DFT results

formula; symmetry; system; functional; remark; result
Li2GaRhTi2O8; P43212; (100) surface; r2SCAN; with the H2O split; "adsorption energy of H2O on a metal or metalloid ion -1.22 eV; adsorption energy of H2O on a metal or metalloid ion less that of NH3 0.44 eV"
beta-Ga2O3; -; (1 0 0) surface; r2SCAN; -; "adsorption energy of H2O on a metal or metalloid ion -0.65 eV; adsorption energy of NH3 on a metal or metalloid ion -0.82 eV; adsorption energy of H2O on a metal or metalloid ion less that of NH3 0.17 eV"
ceria (CeO2); -; (1 1 1) surface; r2SCAN; with the H2O split; "adsorption energy of H2O on a metal or metalloid ion -0.62 eV; adsorption energy of H2O on a metal or metalloid ion less that of NH3 -0.04 eV"
MnV2O7; Pa-3, No. 205; (1 0 0) surface, on: cation; r2SCAN+U; -; "adsorption energy of H2O on a metal or metalloid ion -1.14 eV; adsorption energy of NH3 on a metal or metalloid ion -1.72 eV; adsorption energy of H2O on a metal or metalloid ion less that of NH3 0.59 eV"